First-principles data

Task: estimate the r²SCAN + T-matrix and Boltzmann transport result for a manganese atom occupying a carbon lattice site in 4H-CSi (4H polytype, quasi-cubic (k) C site, charge +2, 3 unpaired electrons, Mn relaxed off the site, like an interstitial beside a vacancy, no free-carrier scattering, averaged over directions) (remark: this method missed its lab check on dopants that give free carriers; the defect's scattering is probably a little low; leaves out scattering by the defect's spin or reorientation).
Answer: lattice thermal conductivity at 300 K (1e17 defects/cm³) 425 W/(m K), lattice thermal conductivity at 300 K (1e18 defects/cm³) 402 W/(m K), lattice thermal conductivity at 300 K (1e19 defects/cm³) 296 W/(m K) and lattice thermal conductivity at 300 K (1e20 defects/cm³) 144 W/(m K)